First-principles data

Formula & Case & Functional & Remark & Bond length Cl-F [Å] & Height above the adsorbate-free surface's top heavy atom [Å] \\
\hline
amorphous HfO2 surface at a coverage of 6.7 F atoms per nm² & Cl atom (in ClF; bonded to F) of reacted ClF3 (split into ClF2 (on Hf) and F (on Hf)), areal coverage of 0.84 per square nanometer & r2SCAN+rVV10 & one small patch, and a learned potential made the glass; the surface is metastable, as it has a lower form; other products may be lower & 1.73 & -1.4 \\